## FrSm(SeO4)2 [P-3]
r²SCAN results
hole mass (in the ab plane): 7.2 m_e
hole mass (along c): 12 m_e

## Fr$_2$HCl [R$\bar{3}$m]
r2SCAN+rVV10 results
hole mass (in the ab plane): 4.7 m_e
hole mass (along c): 9.8 m_e